Simulation summary

Task: estimate the LDA result for Sc2SiGe [Amm2, orthorhombic].
Answer: density of states within about 0.2 eV of the Fermi level 0.530 states/eV per atom and mean Fermi velocity 4.216 10⁵ m/s

Q: What does LDA give for Ba2Li [I4/mcm, tetragonal] (in the Ba2Zn lattice)?
A: The density of states within about 0.2 eV of the Fermi level is 1.426 states/eV per atom.

Q: What does TM give for AuB4 [R-3m, rhombohedral]?
A: The density of states within about 0.2 eV of the Fermi level is 0.279 states/eV per atom.

Task: estimate the HSEsol result for CaNiPd [Imma, orthorhombic].
Answer: density of states within about 0.2 eV of the Fermi level 0.347 states/eV per atom